First-principles data

rev-vdW-DF2 run on Sb substituting for one Ru atom in the first layer of the Ru(10-11) surface finished: height of the antimony atom over the uppermost atoms of the pristine surface = 0.44 angstrom, off-center displacement of Sb = 0.46 angstrom, shortest Sb–Ru distance = 2.72 angstrom, Bader charge on Sb = 0.20 e, maximum host-atom displacement = 0.09 angstrom
rev-vdW-DF2 run on single Sb impurity on a subsurface Ni site 2.0 Å deep in ferromagnetic Ni(111) finished: height of the antimony atom over the uppermost atoms of the pristine surface = -1.90 angstrom, off-center displacement of Sb = 0.09 angstrom, shortest Sb–Ni distance = 2.52 angstrom, Bader charge on Sb = 0.54 e, Δm of the slab = -3.4 μ_B, maximum host-atom displacement = 0.19 angstrom